Simulation summary

With MACE-MPA-0 (machine-learned potential), we obtain for AgHg2BSe4 [I-4] a lowest ω_opt(Γ) (< 0 if imaginary) of 24.13 cm^-1.